## NaAsF4 (space group R-3m, #166)
PET-MAD-S 1.6 (machine-learned potential) results
Voigt–Reuss–Hill shear modulus: 19.56 GPa
polycrystalline Young's modulus (Hill): 53.42 GPa
elastic stiffness constant C11: 103.1 GPa
elastic stiffness constant C12: 71.57 GPa
elastic stiffness constant C13: 44.85 GPa
elastic stiffness constant C33: 82.67 GPa

## In2AlAs2Sb (space group P3m1, #156)
SevenNet-0 (machine-learned potential) results
Voigt–Reuss–Hill shear modulus: 16.12 GPa
polycrystalline Young's modulus (Hill): 43.31 GPa
elastic stiffness constant C11: 68.57 GPa
elastic stiffness constant C12: 33.80 GPa
elastic stiffness constant C13: 33.43 GPa
elastic stiffness constant C33: 78.08 GPa

## Cr2AlNbTe6 (space group R3, #146)
PET-OMat-S (machine-learned potential) results
Voigt–Reuss–Hill shear modulus: 26.12 GPa
polycrystalline Young's modulus (Hill): 63.47 GPa
elastic stiffness constant C11: 78.93 GPa
elastic stiffness constant C12: 31.72 GPa
elastic stiffness constant C13: 23.85 GPa
elastic stiffness constant C33: 40.23 GPa

## VNiSi (space group F-43m, #216)
SevenNet-l3i5 (machine-learned potential) results
Voigt–Reuss–Hill shear modulus: 50.52 GPa
polycrystalline Young's modulus (Hill): 142.5 GPa
elastic stiffness constant C11: 318.3 GPa
elastic stiffness constant C12: 239.0 GPa
elastic stiffness constant C44: 59.43 GPa
Voigt-Reuss-Hill Poisson ratio ν_VRH: 0.410

## WMo3N4 (space group Cmce)
PET-MAD-S 1.6 (machine-learned potential) results
Voigt–Reuss–Hill shear modulus: 164.0 GPa
polycrystalline Young's modulus (Hill): 417.2 GPa

## Co2Br3I (space group P-6m2, #187)
SevenNet-0 (machine-learned potential) results
Voigt–Reuss–Hill shear modulus: 8.64 GPa
polycrystalline Young's modulus (Hill): 23.68 GPa
elastic stiffness constant C11: 33.79 GPa
elastic stiffness constant C12: 31.47 GPa
elastic stiffness constant C13: 15.97 GPa
elastic stiffness constant C33: 89.09 GPa

## NaLiIr2O4 (space group P2/m, #10)
MACE-MPA-0 (machine-learned potential) results
Voigt–Reuss–Hill shear modulus: 42.03 GPa
polycrystalline Young's modulus (Hill): 111.9 GPa
Voigt-Reuss-Hill Poisson ratio ν_VRH: 0.332
polycrystalline longitudinal sound velocity: 4.278 km/s
speed of sound (shear waves, polycrystal): 2.147 km/s
Debye temperature derived from elastic moduli: 323.4 K

## Na2Pb6BiSbO12 (space group R-3)
SevenNet-l3i5 (machine-learned potential) results
Voigt–Reuss–Hill shear modulus: 21.57 GPa
polycrystalline Young's modulus (Hill): 58.41 GPa
elastic stiffness constant C11: 88.10 GPa
elastic stiffness constant C12: 58.05 GPa
elastic stiffness constant C13: 41.61 GPa
elastic stiffness constant C33: 147.7 GPa